Simulation summary

* a 5-atom Ti cluster on bare RuAl(110), lowest flat-lying form: PBEsol shortest Ti-Ti distance within the cluster 2.66 Å, shortest distance to a surface Ru atom 2.18 Å, net Bader charge on the cluster 3.16 e, net Hirshfeld spin moment on the cluster 1.8 μB, adhesion energy against the free cluster frozen in this shape (positive if bound) 21.47 eV